Q: What does r2SCAN on HSE06 geometries give for C<sub>O</sub>–H<sub>i</sub> in m-ZrO<sub>2</sub> (charge 0, spin 1/2, on the O site with 3 Zr at a mean 2.09 Å, about C1 symmetry, nucleus: Zr with 6 O at 2.10 to 2.24 Å, 1 C at 2.21 Å and 1 H at 2.25 Å, 2.21 Å from the atom with the most spin) (remark: this charge is never the stable one; the isotropic part lacks core polarization; in a test radical the isotropic part was over 25% off the all-electron value)?
A: The ⁹¹Zr anisotropic hyperfine coupling constant b (A∥ = a + 2b) is -4.44 MHz.